First-principles data

Within PBEsol, CaAg (Cmcm) is found to have a mean density of states in a window of roughly ±0.2 eV centred on EF of 0.580 states/eV per atom and an average Fermi velocity of 5.399 10⁵ m/s. Within revPBE, the (100) surface of TiNbGe2Si2 (C2) (4.3 Å film) is found to have a mean density of states in a window of roughly ±0.2 eV centred on EF of 0.485 states/eV per atom. Within r2SCAN, VMoN2 (10-10) (P-3m1) (d_slab = 4.8 Å) is found to have a mean density of states in a window of roughly ±0.2 eV centred on EF of 0.500 states/eV per atom. L10 CoNi (1 1 0) (d_slab = 5.1 Å) was studied in LDA, where its mean density of states in a window of roughly ±0.2 eV centred on EF equals 1.551 states/eV per atom, its spin polarization near the Fermi level equals -79.97 % and its maximum local spin moment equals 1.772 μ_B. Within PBE, beta-ZrSi (0 0 1) (Cmcm) (d_slab = 17.0 Å) is found to have a mean density of states in a window of roughly ±0.2 eV centred on EF of 0.376 states/eV per atom. Within PBEsol, HfCoNiSi2 (C2/m) is found to have a mean density of states in a window of roughly ±0.2 eV centred on EF of 0.666 states/eV per atom. ordered PtGe0.5Si0.5 (1 0 0) (Pmn21) (d_slab = 5.5 Å) was studied in PBEsol, where its mean density of states in a window of roughly ±0.2 eV centred on EF equals 0.436 states/eV per atom. L10 NiPd (1 1 0) (d_slab = 7.7 Å) was studied in PBE, where its mean density of states in a window of roughly ±0.2 eV centred on EF equals 1.729 states/eV per atom, its spin polarization near the Fermi level equals -76.75 % and its maximum local spin moment equals 0.909 μ_B. Within LDA, FeB-type ZrGe (1 0 0) (d_slab = 7.0 Å) is found to have a mean density of states in a window of roughly ±0.2 eV centred on EF of 0.532 states/eV per atom. Within r2SCAN, zinc blende FeN (1 1 0) (d_slab = 10.5 Å) (remark: doubtful) is found to have a mean density of states in a window of roughly ±0.2 eV centred on EF of 0.748 states/eV per atom. Ti3CN2 (P-3m1) was studied in PBE, where its mean density of states in a window of roughly ±0.2 eV centred on EF equals 0.381 states/eV per atom. NbMn (10-10) (R-3m) (d_slab = 6.0 Å) was studied in PBE (remark: doubtful), where its mean density of states in a window of roughly ±0.2 eV centred on EF equals 1.258 states/eV per atom. Within r2SCAN, a (111) film of Mg2Sn (t ≈ 12 Å, outermost Mg atoms replaced with Hg) is found to have a mean density of states in a window of roughly ±0.2 eV centred on EF of 0.131 states/eV per atom. Within RPBE, a (10-10) film of Ti (about 10 Å thick) is found to have a mean density of states in a window of roughly ±0.2 eV centred on EF of 1.680 states/eV per atom. Within BLYP, NbFeZn2 (P4/mmm) is found to have a mean density of states in a window of roughly ±0.2 eV centred on EF of 0.558 states/eV per atom, an average Fermi velocity of 4.023 10⁵ m/s, a spin polarization near the Fermi level of -21.96 % and a maximum local spin moment of 2.374 μ_B. Within PBE, the (100) surface of AuSn2 (Pbca) (7.1 Å film) is found to have a mean density of states in a window of roughly ±0.2 eV centred on EF of 0.472 states/eV per atom.